Compound & Space group & System & Theory & Remark & Result \\
\hline
Cd2 Mg3 S3 Se3 Zn1 & Cm & [010] axis strained uniaxially by -3% & DFT-PBE & - & volume per atom 24.9 Å^3/atom \\
cubic K3Bi & Fm-3m & - & DFT-PBEsol & - & incompressibility 13 GPa \\
Be1 Te4 Zn3 & Cm & [001] axis strained uniaxially by +1% & DFT-PBE & - & volume per atom 27.8 Å^3/atom \\
O5 Ti1 W1 & Pmc21 & biaxially strained by +2% in the (001) plane & PET-OMAD-S (machine-learned potential) & - & strain energy 1.036 meV per atom; mean in-plane stress σ_∥ (positive = tensile) 0.764 GPa \\
Si3GeSn2 & Imm2 & +1.6% uniaxial strain along [001], other dimensions held & DFT-r2SCAN & doubtful: the average over energy may be far from the value at the Fermi level itself, and can even change the other way & DOS near E_F (about ±0.2 eV) 0.038 states/eV per atom \\
Cu4 Nb1 Ti1 & Amm2 & biaxially strained by -0.5% in the (001) plane & DFT-PBEsol & - & DOS near E_F (about ±0.2 eV) 0.638 states/eV per atom; strain energy 0.492 meV per atom; mean in-plane stress σ_∥ (positive = tensile) -1.036 GPa \\
YGaTl & P-62m & - & SevenNet-l3i5 (machine-learned potential) & without LO-TO splitting & highest optical phonon frequency at Γ 158 cm^-1 \\
Ca2 O6 Ti1 Zr1 & P4/mmm & - & DFT-PBE & doubtful & m_h* (harmonic average over directions) 1.446 m_0 \\
In2BiSbTe4 & C2/m & - & DFT-PBEsol & - & isotropic shear modulus μ (Hill approximation) 25.28 GPa; isotropic Young's modulus in the Voigt–Reuss–Hill (VRH) scheme 62.58 GPa; Hill-averaged Poisson ratio 0.238; longitudinal wave velocity of the polycrystalline aggregate 3.224 km s⁻¹; aggregate shear-wave velocity V_S 1.891 km s⁻¹; elastic-constant Debye temperature T_D 197.7 K \\
Al1 As7 In6 & R3m & - & DFT-PBE & - & volume per atom 28.7 Å^3/atom \\
ordered Si0.5Sn0.5 & Cm & - & DFT (LDA) & - & formation energy 0.13 eV atom⁻¹ \\
C1 N1 Nb2 & Imma & - & DFT-PBE & - & formation energy -0.82 eV atom⁻¹ \\
ordered Mg0.75Zn0.25O & Pm-3m & - & DFT-PBEsol & - & formation energy -2.44 eV atom⁻¹ \\
Ni1 W5 & Cmmm & under an applied pressure of 7.5 GPa & DFT-PBE & - & DOS near E_F (about ±0.2 eV) 0.796 states/eV per atom \\
N2 Sc1 Y1 & P4/mmm & - & DFT-PBEsol & - & volume per atom 12.8 Å^3/atom \\
N2 Si1 Zn1 & R3m & biaxially strained by -1.6% in the (0001) plane & PET-MAD-S 1.6 (machine-learned potential) & - & minimum optical phonon frequency ω_min at the Γ point (imaginary modes negative) 179.1 cm^-1 \\